{"compound": "KLaSn2O6", "space_group": "P4/mmm", "method": "PBE0@PBE", "calculated minimum direct band gap [eV]": 4.465}
{"compound": "zirconium orthosilicate", "space_group": "C2/m, no. 12", "method": "HSE06@PBE", "calculated minimum direct band gap [eV]": 6.432}